Calculated properties

Formula & Case & Functional & Remark & Result \\
\hline
In$_2$O$_3$ in the amorphous state & 14 non-hydroxyl O atoms (those within 4 Å of the defect) at interstitial H (charge +1; as a hydroxyl; nearest metals In at 2.9 Å, In at 2.9 Å, In at 2.9 Å, In at 3.1 Å and In at 3.1 Å) & r2SCAN & not checked against measurements; a learned potential made the glass; without the cell's charged background, about 0.2 eV higher per unit of positive charge & initial-state ⟨E$_B$(defect) − E$_B$(no defect)⟩ for the O 1s level of the same atoms 0.05 eV \\
a-InGaZnO$_4$ (low density, 4.75 g/cc) & 19 non-hydroxyl O atoms (those within 4 Å of the defect) at an O vacancy holding two H (charge +2; as one H on metal and a hydroxyl; the missing O was bonded to 2 In and 1 Ga; nearest metals Ga at 1.7 Å, In at 2.0 Å, In at 2.4 Å, Ga at 3.3 Å and Zn at 3.8 Å) & r2SCAN & not checked against measurements; a learned potential made the glass; without the cell's charged background, about 0.2 eV higher per unit of positive charge & initial-state ⟨E$_B$(defect) − E$_B$(no defect)⟩ for the O 1s level of the same atoms 0.27 eV \\
amorphous In-Ga-Zn oxide (In:Ga:Zn = 2:3:1) & 13 O atoms (those within 4 Å of the defect) at an O vacancy holding one H (charge +1; as H on metal; the missing O was bonded to 1 In and 2 Ga; nearest metals Ga at 1.8 Å, In at 2.2 Å, Ga at 2.9 Å, Ga at 3.4 Å and Ga at 3.6 Å) & r2SCAN & not checked against measurements; a learned potential made the glass; includes a lasting rearrangement of the glass; without the cell's charged background, about 0.2 eV higher per unit of positive charge & initial-state ⟨E$_B$(defect) − E$_B$(no defect)⟩ for the O 1s level of the same atoms -0.11 eV \\
amorphous Al$_2$O$_3$ on an amorphous InGa$_3$Zn$_2$O$_8$ substrate & model's 2 O atoms bonded to two Al and one Zn in the amorphous Al2O3 in a stack & PBEsol on HSE06 geometries & atoms' shifts narrowly missed their lab check; one small model of the interface; includes this model's interface dipole & ⟨ΔE$_B$⟩ of O 1s (initial state, zero at the mean line inside the amorphous InGa$_3$Zn$_2$O$_8$) -0.83 eV; minimum O 1s binding energy shift without final-state screening, measured from the average line inside the amorphous InGa$_3$Zn$_2$O$_8$ -0.95 eV; max. initial-state O 1s BE shift (vs. mean BE inside the a-InGa$_3$Zn$_2$O$_8$) -0.70 eV \\
amorphous In-Ga-Zn-O (In:Ga:Zn = 4:1:1) & 13 O atoms (those within 4 Å of the defect) at interstitial H (charge -1; as H on metal; nearest metals In at 1.9 Å, In at 2.0 Å, Ga at 2.8 Å, In at 3.0 Å and In at 3.1 Å) & r2SCAN & not checked against measurements; a learned potential made the glass; usually not the lowest form at this charge; without the cell's charged background, about 0.2 eV higher per unit of positive charge & initial-state ⟨E$_B$(defect) − E$_B$(no defect)⟩ for the O 1s level of the same atoms -0.17 eV \\
a-SiO$_2$/ML-MoS$_2$ & model's 78 O atoms bonded to two Si in the amorphous SiO2 in a stack & PBEsol on HSE06+D3(BJ) geometries & atoms' shifts narrowly missed their lab check; one small model of the interface & ⟨ΔE$_B$⟩ of O 1s (initial state, zero at the mean line inside the amorphous SiO$_2$) 0.00 eV; minimum O 1s binding energy shift without final-state screening, measured from the average line inside the amorphous SiO$_2$ -0.29 eV; max. initial-state O 1s BE shift (vs. mean BE inside the a-SiO$_2$) 0.28 eV \\
Si$_{0.75}$Ge$_{0.25}$(001) channel strained to Si with HfO$_2$/SiO$_2$ as gate dielectric & model's 6 O atoms bonded to one Hf and one Si in the amorphous SiO2 on the channel's lower face in a stack & PBEsol on HSE06 geometries & atoms' shifts narrowly missed their lab check; one small model of the interface; the alloy is an ordered stand-in; includes this model's interface dipole & mean O 1s binding energy shift in the initial-state approximation with respect to the average line position within the amorphous SiO$_2$ on top of the channel -0.70 eV; minimum initial-state O 1s core-level shift relative to the mean binding energy inside the amorphous SiO$_2$ on the top surface of the channel -0.81 eV; maximum O 1s BE shift without core-hole relaxation, w.r.t. the mean inside the a-SiO$_2$ on the channel's top side -0.53 eV \\
amorphous In-Ga-Zn oxide (In:Ga:Zn = 4:2:3) & 12 O atoms (those within 4 Å of the defect) at an O vacancy (charge 0; the missing O was bonded to 3 In and 1 Zn; nearest metals In at 1.8 Å, Zn at 1.8 Å, In at 2.5 Å, In at 3.1 Å and Zn at 3.6 Å) & r2SCAN & not checked against measurements; a learned potential made the glass & initial-state ⟨E$_B$(defect) − E$_B$(no defect)⟩ for the O 1s level of the same atoms 0.08 eV \\